At the HSEsol level, LiLa2RuO6 (space group C2/m) (remark: not the ground state) shows a bulk modulus B_0 of 124 GPa.